First-principles data

TASK run on ordered Cs₀.₅Rb₀.₅CaP (space group P4mm) finished: electron effective mass = 0.86 m_e
HSE06 run on ordered Rb₀.₅K₀.₅HI₂ (space group I222) finished: electron effective mass = 0.31 m_e